Simulation summary

Crystal & Space group & Case & Functional & ħω_max [meV] \\
\hline
hexagonal OsScGe & P-62m, No. 189 & - & DFT-r2SCAN & 42 \\
cubic Re3As7 & Im-3m, No. 229 & - & DFT-r2SCAN & 34 \\
VW2Mo & F-43m & - & DFT-r2SCAN & 37 \\
tetragonal Ni4HoAs2 & P42/mnm, No. 136 & - & DFT-r2SCAN & 35 \\
trigonal Nb10Si6C & P-31m, No. 162 & - & DFT-r2SCAN & 71 \\
AlHf2N MAX phase & P63/mmc, No. 194 & - & DFT-r2SCAN & 69 \\
ScTi2N3 & Immm & - & DFT-r2SCAN & 81 \\
stannite Cu2ZnGeS4 & I-42m & electrons & PBEsol on HSE06 bands + SOC & 48 \\